First-principles data

Compound	Space group	Case	Method	Remark	Result
Ba2CdP2	Ibam	-	HSE06 hybrid DFT	-	heat of formation -1.0 eV/atom
AtHfN	Pmmn	-	PET-MAD-S 1.6+D3(BJ) (machine-learned potential)	-	GH 28.48 GPa; isotropic Young's modulus in the Voigt–Reuss–Hill (VRH) scheme 69.95 GPa; isotropic Poisson ratio (VRH) 0.228
Ta3V8Au	P3m1	neutral V vacancy (site 3 of 4), 36-atom cell	HSE12s	-	electronic density of states near the Fermi level (within about 0.4 eV) 0.752 states/eV per atom
CdZn5S3Se3	Cm	B substituting for Zn (site 3 of 5), 1 in 15	r2SCAN meta-GGA	doubtful	substitution energy 3.7 eV
Au2PdTi	Pmmn	(001) facet, 9.9 Å thick layer	DFT-LDA	-	E_vac − EF 4.8 eV
Br2ISc	C2/m	yttrium substituting for scandium (YSc), 1 of 8 replaced	MACE-MPA-0+D3(BJ) (machine-learned potential)	-	substitution energy -0.6 eV
Mg2Cd3Se5	Cm	As substituting for Se (site 1 of 5), 1 in 15	DFT (PBEsol)	doubtful	M_tot per cell 0.090 μB; largest single-site spin moment (m_max) 0.022 μB
ordered HfSe0.5Te1.5	P-3m1	neutral hafnium interstitial (Hf_i), 36-atom cell, μi = μi(pure element)	SCAN+rVV10	-	ΔEf -0.1 eV
ordered CdS0.75Se0.25	Pm	-	HSE06 hybrid DFT	-	theoretical largest spacing between adjacent energy levels near the Fermi level 1.893 eV; theoretical energy separation between the highest filled and lowest empty states 1.893 eV
Ca2LaAu2	P4/mbm	-	PET-OMat-S (machine-learned potential)	-	elastic modulus C44 22.54 GPa; isotropic Poisson ratio (VRH) 0.345; speed of sound (longitudinal, polycrystalline) 2.975 km s⁻¹; polycrystalline transverse sound velocity 1.448 km s⁻¹; Debye temperature (elastic) 158.6 K
CoH6LiNa2	-	thin (110)-oriented layer, thickness: approx. 7 Å	HSE06 hybrid DFT	-	electron affinity (EA) 2.2 eV
ordered WS1.5Te0.5	C2/m	freestanding sheet, 1L	r2SCAN+D3(BJ)	doubtful	mh* (harmonic average over directions) 2.834 m0
As2In3Sb	Cmc2_1	lead substituting for indium (PbIn) (site 3 of 3), doped with 8.33% lead	r2SCAN meta-GGA	-	lattice parameter a 4.462 Å; unit-cell edge length b 23.02 Å; cell length c 7.284 Å; average distance from the dopant site to its 4 nearest neighbors 2.851 Å; change in average atomic volume 1.739 %
Cu6MgSi2	P4/mmm	neutral magnesium interstitial (Mg_i), 36-atom cell, μi = μi(pure element)	DFT (PBEsol)	-	ΔEf 0.2 eV
Ga3RhSr	I4mm	neutral gallium vacancy (VGa) (5-fold site), 25 atoms per supercell	r2SCAN meta-GGA	-	mean radial displacement of the defect's first coordination shell (positive outward) 0.110 Å; largest displacement of a host atom 0.126 Å
AlCu2FeS4	I-4	-	WC	doubtful: it includes the strain energy of another functional's geometry	heat of formation -0.6 eV/atom